Simulation summary

RPBE//r²SCAN+rVV10 run on bare a-HfO2 slab, reaction Hf* + 4 Hacac(g) → Hf vacancy holding 4 H + Hf(acac)4(g) at a top Hf atom (originally bonded to 5 O), surface unit cell of 1.19 nm² (remark: r2SCAN+rVV10 missed its lab check on which materials etch; one patch of a glass that a learned potential made) finished: net reaction energy per atom removed = -1.95 eV
ωB97M-V//r²SCAN+rVV10 run on fluorine-terminated m-ZrO2(-111) with a F surface density of 18.0 nm⁻², reaction Zr* + 4 F* + NH3(g) → Zr vacancy + ZrF4(NH3)(g) at a top Zr atom (originally bonded to already come out onto the surface, 6.4 Å from its site, and has 6 F), 1.33 nm² supercell with the surface rebuilt (remark: not checked against measurements; the surface has many rebuilt forms, and lower ones may exist; the surface is metastable, as it has a lower form) finished: net reaction energy per atom removed = 1.49 eV
r²SCAN+rVV10 run on bulk ZnO crystal [P63mc], etch reaction ZnO(s) + 2 HCl(g) + PMe3(g) → ZnCl2(PMe3)(g) + H2O(g) finished: net reaction energy per atom removed = -1.04 eV
r²SCAN+rVV10 run on bulk ScF3 [Pm-3m], etch reaction ScF3(s) + CO(g) → ScF3(CO)(g) finished: net reaction energy per atom removed = 3.14 eV
ωB97M-V//r²SCAN+rVV10 run on fluorinated α-Al2O3(0001) with 15.3 F/nm², reaction Al* + 3 F* + Hdmae(g) → Al vacancy + AlF2(dmae)(g) + HF(g) (dmae = 2-dimethylaminoethoxide) at a top Al atom (originally bonded to 3 O and 3 F), surface unit cell of 1.37 nm² (remark: r2SCAN+rVV10 missed its lab check on which materials etch) finished: net reaction energy per atom removed = 3.77 eV
rev-vdW-DF2//r²SCAN+rVV10 run on GaF3(01-12) at its fivefold site, reaction Ga* + 3 F* + SiI4(g) → Ga vacancy + GaF2I(g) + SiFI3(g) at a top Ga atom (originally bonded to 5 F), 2.01 nm² cell (remark: r2SCAN+rVV10 missed its lab check on which materials etch) finished: net reaction energy per atom removed = 2.60 eV
ωB97M-V//r²SCAN+rVV10 run on bulk Fe2O3 [R-3c], etch reaction 1/2 Fe2O3(s) + 3 Hacac(g) → Fe(acac)3(g) + 1.5 H2O(g) (remark: only r2SCAN+rVV10 has a lab check's verdict; another spin state is close in energy) finished: net reaction energy per atom removed = -0.05 eV
ωB97M-V//r²SCAN+rVV10 run on (100) surface of HfF4, reaction Hf* + 4 F* + SiH4(g) → Hf vacancy + HfHF3(g) + SiH3F(g) at a top Hf atom (originally bonded to 6 F), surface unit cell of 1.52 nm² (remark: r2SCAN+rVV10 missed its lab check on which materials etch) finished: net reaction energy per atom removed = 4.58 eV
RPBE//r²SCAN+rVV10 run on α-AlF3(01-12) with an added AlF3 monomer, reaction Al* + 3 F* + NMe3(g) → AlF3(NMe3)(g) at the added Al atom (originally bonded to 5 F), surface unit cell of 1.92 nm² (remark: not checked against measurements) finished: net reaction energy per atom removed = 0.31 eV
rev-vdW-DF2//r²SCAN+rVV10 run on fluorinated β-Ga2O3(010) with 11.6 F/nm², reaction Ga* + 3 F* + Si(CH3)3(OCH3)(g) → Ga vacancy + GaF2(OCH3)(g) + SiF(CH3)3(g) at a top Ga atom (originally bonded to 3 F and 2 O), surface unit cell of 1.37 nm² (remark: r2SCAN+rVV10 missed its lab check on which materials etch; the surface is metastable, as it has a lower form) finished: net reaction energy per atom removed = 3.65 eV
r²SCAN+rVV10 run on bulk ZrF4 crystal [C2/c], etch reaction ZrF4(s) + 2 Hdmae(g) → ZrF2(dmae)2(g) + 2 HF(g) (dmae = 2-dimethylaminoethoxide) finished: net reaction energy per atom removed = 2.30 eV
ωB97M-V//r²SCAN+rVV10 run on bulk CaO crystal [Fm-3m], etch reaction CaO(s) + 2 H(Me2amd)(g) → Ca(Me2amd)2(g) + H2O(g) (Me2amd = N,N'-dimethylacetamidinate) (remark: only r2SCAN+rVV10 has a lab check's verdict) finished: net reaction energy per atom removed = 2.08 eV
HSE06-D3(BJ)//r²SCAN+rVV10 run on (10-14) surface of NiCl2, reaction Ni* + 2 Cl* + 2 HNMe2(g) → Ni vacancy + Ni(NMe2)2(g) + 2 HCl(g) at a top Ni atom (originally bonded to 5 Cl), surface unit cell of 1.44 nm² (remark: r2SCAN+rVV10 missed its lab check on which materials etch; its electronic state is in doubt) finished: net reaction energy per atom removed = 5.33 eV
ωB97M-V//r²SCAN+rVV10 run on bulk In2O3 [Ia-3], etch reaction 1/2 In2O3(s) + 3 H(Me2amd)(g) → In(Me2amd)3(g) + 1.5 H2O(g) (Me2amd = N,N'-dimethylacetamidinate) (remark: only r2SCAN+rVV10 has a lab check's verdict) finished: net reaction energy per atom removed = 1.20 eV
RPBE//r²SCAN+rVV10 run on fluorine-terminated m-ZrO2(-111) with a F surface density of 18.0 nm⁻², reaction Zr* + 4 F* + 4 SiCl4(g) → Zr vacancy + ZrCl4(g) + 4 SiFCl3(g) at a top Zr atom (originally bonded to already come out onto the surface, 6.4 Å from its site, and has 6 F), 1.33 nm² supercell with the surface rebuilt (remark: r2SCAN+rVV10 missed its lab check on which materials etch; the surface has many rebuilt forms, and lower ones may exist; the surface is metastable, as it has a lower form) finished: net reaction energy per atom removed = 0.02 eV
ωB97M-V//r²SCAN+rVV10 run on (100) surface of HfF4, reaction Hf* + 4 F* + 3 CH4(g) → Hf vacancy + HfF(CH3)3(g) + 3 HF(g) at a top Hf atom (originally bonded to 6 F), surface unit cell of 1.52 nm² (remark: r2SCAN+rVV10 missed its lab check on which materials etch) finished: net reaction energy per atom removed = 10.71 eV